r²SCAN gives PS₄Sc₅ (Immm, orthorhombic) a formation energy of -2.06 eV per atom.